DFT results

the reaction ScCp3* → ScCp2* + (Cp)* on Al/Sc-terminated Al3Sc(111) precovered with 6.9 CH3 per nm² (periodic surface cell of 2.03 square nanometres) was studied in harmonic transition-state theory on optB88-vdW//rev-vdW-DF2 (remark: the same calculation in rev-vdW-DF2 missed its lab check on clean surfaces' barriers; the surface itself rearranges; the layer rearranges into a higher form than its reference, and a lower one may exist; any barrier to entering the layer is left out; only an estimate, as no saddle converged; may be too fast, as any rise to the separated fragments isn't counted), where its log10 of the reaction probability per collision from the gas (300 °C, if the layer doesn't block it) equals -5.0.
A K_Mo center in rhombohedral moly disulfide was studied in r2SCAN+rVV10 (remark: this charge state isn't settled), where its Bader charge of the K atom (defect charge -1) equals 0.65 e.